Simulation summary

1. amorphous indium gallium zinc oxide with an atomic ratio of In:Ga:Zn = 1:4:1, Zn atom (bonded to 4 O; 3.06 Å from the defect) at interstitial H (charge +1; as a hydroxyl; nearest metals Ga at 2.4 Å, Ga at 2.4 Å, Zn at 2.4 Å, Ga at 2.8 Å and Zn at 3.1 Å): LAK on r²SCAN geometries (remark: such values missed their lab check; a learned potential made the glass) zinc-67 quadrupolar coupling C_Q 18.4 MHz
2. amorphous gallium zinc oxide with an atomic Ga:Zn ratio of 1:2, Zn atom (bonded to 4 O at 1.86 to 2.21 Å), no defects, quench #4: HSE06 on r²SCAN geometries (remark: such values missed their lab check; a learned potential made the glass) zinc-67 quadrupolar coupling C_Q 44.6 MHz
3. amorphous In-Ga-Zn oxide (In:Ga:Zn = 5:1:6), Zn atom (neighbours O at 1.95, 2.01, 2.08, 2.09 and 2.33 Å; nearest metal Zn at 2.83 Å; 3.82 Å from the defect) at interstitial H (charge +1; as a hydroxyl; nearest metals In at 2.6 Å, Zn at 2.7 Å, In at 2.8 Å, In at 2.8 Å and Ga at 2.9 Å): LAK on r²SCAN geometries (remark: such values missed their lab check; a learned potential made the glass) zinc-67 quadrupolar coupling C_Q 31.3 MHz, EFG tensor asymmetry 0.50
4. amorphous In-Zn oxide (In:Zn = 1:1), Zn atom (bonded to 4 O; 2.97 Å from the defect) at an O vacancy (charge +2; the missing O was bonded to 2 In and 2 Zn; nearest metals In at 2.4 Å, In at 2.7 Å, Zn at 2.7 Å, Zn at 2.7 Å and Zn at 2.7 Å): DFT (r2SCAN) (remark: such values missed their lab check; a learned potential made the glass) zinc-67 quadrupolar coupling C_Q 23.0 MHz, EFG tensor asymmetry 0.04
5. amorphous Ga-Zn oxide (Ga:Zn = 1:1), Zn atom (with a share of the trapped electrons; neighbours O at 1.89 and 2.01 Å; nearest metal Ga at 2.32 Å; 2.31 Å from the defect) at interstitial H (charge -1; as a hydroxyl; nearest metals Zn at 2.3 Å, Zn at 2.4 Å, Ga at 2.6 Å, Zn at 2.9 Å and Ga at 2.9 Å): HSE06 on r²SCAN geometries (remark: such values missed their lab check; a learned potential made the glass; metals trap two of the electrons; includes a lasting rearrangement of the glass) zinc-67 quadrupolar coupling C_Q 48.3 MHz, EFG tensor asymmetry 0.71
6. amorphous indium zinc oxide with an atomic In:Zn ratio of 1:5, Zn atom (bonded to 4 O; 3.37 Å from the defect) at interstitial H (charge -1; as H on metal; nearest metals In at 1.8 Å, Zn at 1.8 Å, Zn at 2.8 Å, Zn at 2.9 Å and Zn at 3.0 Å): DFT (r2SCAN) (remark: such values missed their lab check; a learned potential made the glass; usually not the lowest form at this charge) zinc-67 quadrupolar coupling C_Q 24.5 MHz, EFG tensor asymmetry 0.26
7. amorphous gallium zinc oxide with an atomic Ga:Zn ratio of 1:5, Zn atom (bonded to 4 O at 1.94 to 2.07 Å), no defects, quench #6: DFT (r2SCAN) (remark: such values missed their lab check; a learned potential made the glass; the sign means little, as η is near 1) zinc-67 quadrupolar coupling C_Q -16.0 MHz, EFG tensor asymmetry 0.94
8. amorphous indium gallium zinc oxide with an atomic ratio of In:Ga:Zn = 5:1:3, Zn atom (bonded to 5 O; 2.83 Å from the defect) at interstitial H (charge -1; as a hydroxyl; nearest metals In at 2.5 Å, In at 2.5 Å, Zn at 2.5 Å, In at 2.6 Å and In at 2.7 Å): HSE06 on r²SCAN geometries (remark: such values missed their lab check; a learned potential made the glass; it may ionize in a larger cell; metals trap two of the electrons, and in HSE06 such forms are almost never as stable as charge +1; includes a lasting rearrangement of the glass) zinc-67 quadrupolar coupling C_Q 6.8 MHz
9. amorphous indium gallium zinc oxide with an atomic ratio of In:Ga:Zn = 1:3:6, Zn atom (bonded to 4 O; 2.53 Å from the defect) at an O vacancy holding two H (charge +2; as one H on metal and a hydroxyl; the missing O was bonded to 1 Ga and 3 Zn; nearest metals Ga at 1.6 Å, Zn at 2.1 Å, Zn at 2.1 Å, Zn at 2.6 Å and In at 3.4 Å): HSE06 on r²SCAN geometries (remark: such values missed their lab check; a learned potential made the glass) zinc-67 quadrupolar coupling C_Q -29.2 MHz
10. amorphous indium gallium zinc oxide with an atomic ratio of In:Ga:Zn = 10:1:1, Zn atom (bonded to 4 O; 3.63 Å from the defect) at an O vacancy (charge 0; the missing O was bonded to 3 In; nearest metals In at 2.1 Å, In at 2.2 Å, In at 2.8 Å, In at 3.6 Å and In at 3.6 Å): DFT (r2SCAN) (remark: such values missed their lab check; a learned potential made the glass; it may ionize in a larger cell; includes a lasting rearrangement of the glass) zinc-67 quadrupolar coupling C_Q 26.3 MHz, EFG tensor asymmetry 0.51
11. amorphous indium zinc oxide with an atomic In:Zn ratio of 1:2, Zn atom (bonded to 5 O; to 4 O without the defect; 2.56 Å from the defect) at an O vacancy holding one H (charge +1; as H on metal; the missing O was bonded to 2 In and 2 Zn; nearest metals Zn at 1.9 Å, In at 2.3 Å, Zn at 2.6 Å, In at 2.7 Å and Zn at 3.1 Å): HSE06 on r²SCAN geometries (remark: such values missed their lab check; a learned potential made the glass) zinc-67 quadrupolar coupling C_Q -25.5 MHz
12. amorphous indium gallium zinc oxide with an atomic ratio of In:Ga:Zn = 3:2:1, Zn atom (bonded to 4 O; to 5 O without the defect; 3.47 Å from the defect) at an O vacancy holding one H (charge -1; as H on metal; the missing O was bonded to 1 In and 2 Ga; nearest metals Ga at 1.8 Å, In at 2.4 Å, Ga at 2.8 Å, In at 3.4 Å and Ga at 3.5 Å): LAK on r²SCAN geometries (remark: such values missed their lab check; a learned potential made the glass; it may ionize in a larger cell; metals trap two of the electrons, and in HSE06 such forms are almost never as stable as charge +1) zinc-67 quadrupolar coupling C_Q -27.0 MHz